{"compound": "wurtzite ZnO", "system": "Cu substitutional on Zn (Cu_Zn), charge 0, spin 1/2, about Cs symmetry, nucleus: Zn with 4 O at 1.97 to 1.98 Å, 3.22 Å from the atom with the most spin, mean of 2 alike", "method": "DD-PBE0 on HSE06 geometries", "remark": "its structure isn't quite that of the measured centre", "quadrupole coupling eQVzz/h of ⁶⁷Zn [MHz]": 1.62, "net spin on the atom (in its Voronoi cell) [electrons]": 0.002}
{"compound": "ZnGaInO4", "space_group": "P2/m", "system": "complex of the Zn vacancy and a Sn substitutional on Ga (V_Zn–Sn_Ga), Ga and Zn ordered in rows, charge 0, spin 1/2, about C1 symmetry, nucleus: Zn with 4 O at 1.96 to 2.01 Å, 4.4 Å from the atom with the most spin", "method": "PBEsol on HSE06 geometries", "remark": "this charge is never the stable one", "quadrupole coupling eQVzz/h of ⁶⁷Zn [MHz]": 6.09, "net spin on the atom (in its Voronoi cell) [electrons]": 0.009}